Ta_{Ga} in gallium monophosphide (GaP) (charge 0, spin 1, about Td symmetry, nucleus: Ga with 4 P at 2.35 to 2.37 Å, 3.89 Å from the atom with the most spin, mean of 12 alike) was studied in DD-PBE0 on HSE06 geometries, where its Voronoi atomic spin population ρ equals 0.024 electrons.